(001)-oriented In2PtSc surface (space group Cmcm, no. 63), slab thickness = 15.1 Å
functional: HSEsol
remark: doubtful: it includes the strain energy of another functional's geometry
surface energy: 1.5 J/m²

In4GaAs2Sb3 (space group Imm2), (100) surface, 8.9 Å film
functional: DFT (r2SCAN)
surface energy: 0.4 J/m²